DFT results

| compound | case | functional | remark | result |
|---|---|---|---|---|
| interstitial H near the interface of HfO<sub>2</sub>/SiO<sub>2</sub> on Si(110) | 1.2 Å into the Si from interface 1, the upper (110) face of Si against SiO2, bonded to 1 O at charge +1, bonded to 1 Si at charge -1 | TASK | one site in one model; its depth differs with its charge; the same calculation in HSE06 missed its lab check | transition level above valence band of Si (+1/-1) 0.73 eV |
| V_O–N complex near the interface of SiO<sub>2</sub> with Si(001), model 2 | in the silicon, 0.8 Å away from interface 1 | r²SCAN | one site in one model; one charge is only metastable; includes a wider rearrangement of the stack; its depth differs with its charge; the same calculation in HSE06 missed its lab check | transition level above valence band of Si (0/-1) 0.85 eV |